## clean Co(0001), tetraisopropoxohafnium adsorbed, 1.47 nm² cell, gas at 10 Pa
transition-state theory on rev-vdW-DF2//r2SCAN+rVV10 results
remark: this method missed its lab check on desorption
log10 θeq of the intact molecule at 250 °C, neglecting reactions: -0.1

## amorphous SiO2 with 4.1×10¹⁴ OH/cm², reaction O-[C3H9Si]* + GaCl3 → O-GaCl2* + [C3H9Si]Cl at a full inhibitor layer of (dimethylamino)trimethylsilane (bound by SiMe3(NMe2) + H* → SiC3H9* + C2H7N; 2.8 per nm²), 1.45 nm² cell
r2SCAN+rVV10 results
remark: not checked against measurements; one patch of a glass that a learned potential made; the slab has a lower form
energy of the transition state with respect to the separated reactants: 0.84 eV
activation barrier from the adsorbed state: 1.52 eV
energy of the adsorbed products relative to the separated reactants: -0.03 eV
overall reaction energy, separated reactants to separated products: -0.01 eV

## amorphous MoO3 with 4.1 OH per nm² (a model of molybdenum's native oxide), reaction O-H* + Ru(tmm)(CO)3 → O-Ru(CO)3(tmm·H)* (Ru(tmm)(CO)3 = tricarbonyl(trimethylenemethane)ruthenium) at a full inhibitor layer of ethanol (bound by EtOH + OH* → C2H5O* + H2O; 3.4 per nm²), 1.46 nm² cell
HSE06-D3(BJ)//r2SCAN+rVV10 results
remark: not checked against measurements; from a constrained structure, not a true saddle; one patch of a glass that a learned potential made
energy of the transition state with respect to the separated reactants: 0.17 eV
activation barrier from the adsorbed state: 0.93 eV
ΔETS, inhibited minus uninhibited surface, each at its best site: 0.18 eV

## GaN(0001) with a mixed 3:1 OH:H2O termination, one group on every top Ga atom, reaction O-H* + Ru(tmm)(CO)3 → O-Ru(CO)3(tmm·H)* (Ru(tmm)(CO)3 = tricarbonyl(trimethylenemethane)ruthenium), 1.05 nm² cell, gas at 10 Pa
transition-state theory on rev-vdW-DF2//r2SCAN+rVV10 results
remark: this method missed its lab check on sticking probabilities; includes a surface proton's move; other bonds change too; the polar slab has an unscreened field; the product can fall back, so it assumes a further step that takes 1 s; the slab has a lower form; with estimated vibrations
log10 of the net rate per site in s⁻¹ at 150 °C, ignoring competing reactions: -17.3
log10 of the net rate per site in s⁻¹ at 250 °C, ignoring competing reactions: -16.7
log10 of the net rate per site in s⁻¹ at 350 °C, ignoring competing reactions: -16.3
log10 of the net rate per site in s⁻¹ at 450 °C, ignoring competing reactions: -15.9